Computed values

Task: estimate the HSE06 on r²SCAN geometries result for a Zn atom (bonded to 4 O; 3.81 Å from the defect) at an O vacancy holding one H (charge +1; as H on metal; the missing O was bonded to 1 In and 3 Ga; nearest metals Ga at 2.0 Å, Ga at 2.3 Å, Ga at 2.4 Å, In at 2.5 Å and Ga at 3.7 Å) in am-InGaZnO4 (remark: such values missed their lab check; a learned potential made the glass).
Answer: quadrupole coupling C_Q of ⁶⁷Zn -22.8 MHz

Q: What does r²SCAN+rVV10 give for P(OMe)3 adsorbed on α-cristobalite SiO2(101) with 4.9 single silanols per nm² (undissociated, 0.61 molecules/nm²)?
A: The shortest hydrogen bond (O-H···O, from the surface's H to the acceptor) is 1.78 Å, the largest change in P-O bond length on adsorption is 0.030 Å and the largest change in C-O bond length on adsorption is 0.023 Å.